Computed values

crystal & case & theory & remark & initial-state Zn 1s binding energy relative to the average for zinc in the defect-free film [eV] & change in the atom's initial-state Zn 1s binding energy on introducing the defect [eV] \\
\hline
In-Ga-Zn oxide (amorphous, 1:3:2 metal atomic ratio) & Zn atom (bonded to 4 O; 2.91 Å from the defect) at interstitial H (charge -1; as H on metal; nearest metals In at 1.8 Å, Zn at 2.2 Å, Zn at 2.9 Å, Zn at 2.9 Å and Ga at 3.1 Å) & r2SCAN & not checked against measurements; a learned potential made the glass; usually not the lowest form at this charge; includes a lasting rearrangement of the glass; without the cell's charged background, about 0.2 eV higher per unit of positive charge; with the core hole its sign may differ & -0.17 & 0.02 \\
amorphous InGaZnO4 of low density (5.24 g/cm³) & Zn atom (bonded to 4 O; 2.69 Å from the defect) at interstitial H (charge +1; as a hydroxyl; nearest metals Ga at 2.4 Å, Zn at 2.7 Å, Zn at 2.9 Å, Zn at 2.9 Å and Ga at 3.1 Å) & r2SCAN & not checked against measurements; a learned potential made the glass; without the cell's charged background, about 0.2 eV higher per unit of positive charge; with the core hole its sign may differ & -0.14 & 0.25 \\